Within MACE-MPA-0 (machine-learned potential), monoclinic Y4Co4Ga intermetallic [#12] is found to have a volume of 19.3 Å³/atom.
CuCo2As2O8 [P-1] was studied in TM (remark: doubtful), where its calculated widest gap near the Fermi level equals 0.704 eV and its calculated gap between filled and empty levels equals 0.426 eV.
Within r2SCAN, Cl substituting for Se (site 2 of 5) in Cd5ZnSe5Te [P1] (1 in 10) is found to have a substitution energy of 0.80 eV.
tetragonal Rh8Pd intermetallic [#139] was studied in r2SCAN, where its lattice constant a equals 8.091 Å, its lattice constant c equals 3.808 Å, its density equals 12.39 g/cm³, its mean distance to the nearest neighbour equals 2.659 Å and its shortest distance between two atoms equals 2.647 Å.
cubic TiNiCuAl intermetallic [#216] was studied in PET-OMat-S (machine-learned potential), where its volume equals 13.1 Å³/atom.
The (110) surface plane of orthorhombic FrZnI3 (francium zinc iodide) [#36] (14.5 Å slab) was studied in r2SCAN, where its electron affinity equals 1.92 eV.
Within r2SCAN, trigonal SrPt2Si (strontium platinum silicide) [#153] is found to have a lattice constant a of 6.157 Å and a lattice constant c of 7.406 Å.
monoclinic LaTeO4F(110) surface [#12] (11.8 Å slab) was studied in HISS, where its electron affinity equals 4.65 eV.
A neutral O vacancy (4-fold site) in CdSnWO6 [P42nm] (36-atom cell, from the pure elements) was studied in r2SCAN, where its formation energy equals 3.94 eV.
Within PBEsol, the (110) surface plane of cubic MoAl intermetallic [#227] (6.5 Å slab) is found to have a density of states within about 0.2 eV of the Fermi level of 0.753 states/eV per atom.
Within SevenNet-0 (machine-learned potential), the (110) surface plane of monoclinic InAlS2 (indium aluminum sulfide) [#12] (5.1 Å slab) is found to have a surface energy of 0.13 J/m2.
A neutral vanadium vacancy (Vac_V) in orthorhombic VMo2 intermetallic [#63] (supercell size: 36 atoms) was studied in BEEF-vdW, where its density of states within about 0.4 eV of the Fermi level equals 0.715 states/eV per atom.
Within r²SCAN+D3(BJ), tetragonal Ca4In2O (calcium indium oxide) [#141] is found to have a density of states within about 0.4 eV of the Fermi level of 0.290 states/eV per atom.
A neutral palladium vacancy (VPd) (11-fold site) in tetragonal Pd7AlGe2 (palladium aluminum germanide) [#139] (relative to the pure elements, supercell of 30 atoms) was studied in r²SCAN+D3(BJ), where its formation energy equals 1.55 eV.
Within PBEsol, the (110) surface plane of tetragonal Ti3Mo2Pt intermetallic [#123] (6.7 Å slab) is found to have a work function of 4.55 eV.
Within HSE06, a neutral carbon vacancy (VC) (site 2 of 3) in orthorhombic BeB2C2 [#59] (relative to the pure elements, supercell of 40 atoms) (remark: doubtful: it includes the strain energy of another functional's geometry) is found to have a formation energy of 5.14 eV.
The (100) surface of FeIr2Rh [I-4m2] (5.6 Å film) was studied in BEEF-vdW, where its work function equals 5.27 eV.
Within PBEsol+DMFT, a neutral nitrogen vacancy (VN) (next to 2 Cr and 4 Ti) in monoclinic Ti4CrCN4 [#12] (supercell size: 30 atoms) (remark: not the ground state) is found to have a largest lasting moment of a d shell in the paramagnet of 1.878 μB and a largest instantaneous moment of a d shell of 2.417 μB.
Within LDA, orthorhombic Ba2LiAg3In2Ge2 [#25] is found to have a density of states within about 0.4 eV of the Fermi level of 0.569 states/eV per atom.
Within PBEsol, vanadium-site chromium (Cr_V) in orthorhombic Ti2VO6 (titanium vanadium oxide) [#21] (sublattice concentration 1/4) is found to have a substitution energy of 1.75 eV.
Within HSE06, zirconium-site bismuth (BiZr) in rhombohedral Hf2ZrS3Se3 [#146] (sublattice concentration 1/4) is found to have a calculated widest gap near the Fermi level of 1.639 eV and a calculated gap between filled and empty levels of 0.000 eV.
Within GAM, the (101) surface plane of tetragonal Au2In intermetallic [#140] (11.4 Å slab) (remark: doubtful: it includes the strain energy of another functional's geometry) is found to have a surface energy of 0.30 J/m2.
Within HSE06, a neutral Ge-on-Rh antisite in Y3RhGe3 [P-1] (28-atom cell) is found to have a density of states within about 0.4 eV of the Fermi level of 0.415 states/eV per atom.
Within PBEsol, the (010) surface plane of monoclinic Pd5Se (palladium selenide) [#12] (4.3 Å slab) is found to have a work function of 4.99 eV.
The (110) surface plane of tetragonal Co2PtNiAl2 intermetallic [#99] (5.9 Å slab) was studied in vdW-DF2, where its density of states within about 0.2 eV of the Fermi level equals 0.911 states/eV per atom, its spin polarisation near the Fermi level equals -32.35 % and its largest spin moment on one atom equals 1.381 μB.
The (110) surface of Ti3Al7 [C2/m] (11.2 Å film) was studied in HSE06, where its calculated band gap equals 0.00 eV.
Within OFR2, hafnium-site niobium (NbHf) (site 2 of 4) in trigonal Hf4S5Se3 [#156] (sublattice concentration 1/12) (remark: doubtful: the moment doesn't fit the electron count, so bands are partly filled on this k-mesh) is found to have a net spin moment of the cell of 0.630 μB and a largest spin moment on one atom of 0.392 μB.
Within HSE06, the (11-20) surface of Ti2Co2NiSi4 [P-3m1] (7.6 Å film) (remark: doubtful: it includes the strain energy of another functional's geometry) is found to have a surface energy of 1.97 J/m2.
Within PBEsol, the (10-10) surface plane of trigonal YGa3Al2 intermetallic [#164] (11.7 Å slab) is found to have a calculated band gap of 0.00 eV.
A neutral tellurium vacancy (VTe) (site 2 of 2) in tetragonal Cd5STe4 [#119] (relative to the pure elements, supercell of 30 atoms) was studied in LDA (remark: doubtful: it includes the strain energy of another functional's geometry), where its formation energy equals 3.07 eV.
rhombohedral Ga2Al2N3P(11-20) surface [#160] (4.9 Å slab) was studied in HSE06, where its ionization energy equals 5.34 eV.
Mn2Co3Al [Cmmm] was studied in PBEsol, where its volume equals 11.1 Å³/atom.